Calculated properties

WSTe (#44), atomically thin sheet, 1-layer
functional: HSE06+D3(BJ)
E_vac − E_VBM: 5.28 eV

CdZn2SSe2 (I-4m2), (100) surface, 4.0 Å film
functional: DFT (PBEsol)
E_vac − E_VBM: 5.55 eV

Tl2HgSnTe4 (I-42m), (100) surface, 16.8 Å film
functional: WC
E_vac − E_VBM: 5.18 eV

KMnF4(0 1 0) surface (#14), 11.5 Å slab
functional: r2SCAN+rVV10
E_vac − E_VBM: 5.63 eV

CaTiF6, thin (001)-oriented layer, thickness: approx. 8 Å
functional: HSE12s
E_vac − E_VBM: 11.83 eV

Pb4SnS5(1 0 0) surface (#12), 12.0 Å slab
functional: hybrid DFT (HSE06)
E_vac − E_VBM: 4.97 eV

ZrS2IBr (#2), atomically thin sheet, N = 2 layers
functional: DFT (LDA)
E_vac − E_VBM: 5.99 eV

Li4ZnN2(11-20) surface (#166), 9.0 Å slab
functional: rSCAN
E_vac − E_VBM: 4.15 eV